Calculated properties

r²SCAN+rVV10 run on HfO2 (001) facet (monoclinic, aminated, bridging NH2 density 3.8 nm⁻², bridging OH density 3.8 nm⁻²) after an areal HF uptake of 3.8 nm⁻², in-plane supercell area: 1.05 nm2 (remark: a rebuilt layer, which a real surface needn't reach; from a provisional projection; the starting surface has a lower form) finished: mean ICOHP of the intact back bonds to N, O before the modification (surface Hf bonded to 1 F of the added atoms) = -4.70 eV, mean ICOHP of the intact back bonds to N, O after the modification (surface Hf bonded to 1 F of the added atoms) = -4.59 eV